Simulation summary

We ran PBE0-D3(BJ) on the gas-phase reaction TeEt2 + HF → TeEtF + C2H6 (remark: not checked against measurements) and found that its heat of reaction at 298 K (ΔH, negative if exothermic) is 10.5 kJ/mol and its entropy change of the reaction at 298 K and 1 bar is 21 J/(mol K).